Simulation summary

## bismuth iron oxide (BiFeO3) (space group R3c, no. 161), (11-20)-oriented surface, 8.2 Å film
PET-OMat-S (machine-learned potential) results
remark: not the ground state
E_surf: 0.88 J/m^2

## MgZnO2 (space group P3m1, no. 156), (11-20)-oriented surface, 6.5 Å film
DFT (PBEsol) results
E_surf: 1.24 J/m^2

## dizirconium silicide (Zr2Si) (space group I4/mcm, no. 140), (101)-oriented surface, 8.2 Å film
DFT-LDA results
remark: doubtful: it includes the strain energy of another functional's geometry
E_surf: 2.27 J/m^2

## theta-aluminum(III) oxide, (110)-oriented surface, 5.7 Å film
PBE+D3(BJ) results
remark: doubtful: it includes the strain energy of another functional's geometry
E_surf: 1.83 J/m^2
measured: Al2O3 (phase not stated): mean surface energy = 0.905 J/m² (polycrystal)

## MoGeSi (space group P2_1/m, no. 11), (010)-oriented surface, 6.8 Å film
DFT (PBE) results
E_surf: 1.92 J/m^2

## hcp metallic silver, (10-10)-oriented surface, 7.4 Å film
revPBE results
remark: doubtful: it includes the strain energy of another functional's geometry
E_surf: 0.62 J/m^2
measured: Ag (Fm-3m): mean surface energy = 1.12 J/m² (solid at melting point)

## HfZrWN3 (space group Imm2, no. 44), (010)-oriented surface, 4.5 Å film
DFT-LDA results
remark: doubtful: it includes the strain energy of another functional's geometry
E_surf: 1.77 J/m^2

## zirconium disulphide (ZrS2) (space group P2_1/c, no. 14), (001)-oriented surface, 15.6 Å film
DFT (PBEsol) results
E_surf: 0.92 J/m^2

## wurtzite zinc monoselenide (space group P6_3mc, no. 186), (10-10)-oriented surface, 13.8 Å film
DFT-LDA results
E_surf: 0.47 J/m^2
measured: ZnSe (F-43m): surface energy = 0.6 J/m² ((110) face, fracture energy, fracture experiments)

## FeNiB (space group Fmmm, no. 69), (110)-oriented surface, 3.6 Å film
DFT (PBEsol) results
E_surf: 2.72 J/m^2

## Al2NP (space group R3m, no. 160), (11-20)-oriented surface, 10.3 Å film
rSCAN results
remark: doubtful: it includes the strain energy of another functional's geometry
E_surf: 0.41 J/m^2

## ZnInAlO4 (space group R3m, no. 160), (11-20)-oriented surface, 8.2 Å film
r2SCAN+D3(BJ) results
E_surf: 1.50 J/m^2

## WMo2 (space group Fmmm, no. 69), (001)-oriented surface, 13.5 Å film
EAM (force field) results
E_surf: 2.06 J/m^2

## TaNbCN (space group P3m1), (11-20) surface, 4.5 Å film
PET-OMAD-S (machine-learned potential) results
E_surf: 3.08 J/m^2

## NbWO4 (space group P-42_1m, no. 113), (100)-oriented surface, 7.4 Å film
DFT (r2SCAN) results
remark: doubtful: it includes the strain energy of another functional's geometry
E_surf: 1.40 J/m^2

## gamma-copper monochloride, (110)-oriented surface, 9.6 Å film
PET-MAD-S 1.6+D3(BJ) (machine-learned potential) results
remark: doubtful: the cells may differ in a second way, such as a distortion that only some of them made, so their differences needn't come from the stated change
E_surf: 0.20 J/m^2